First-principles data

r2SCAN+rVV10 predicts that Ni2Sc2Te5 (Cm) has a crystal density of 6.35 g/cc, an energy relative to the most stable decomposition products of 66 meV/atom, a cohesive energy of 4.25 eV/atom and a density of states at the Fermi energy of 0.31 per eV per atom.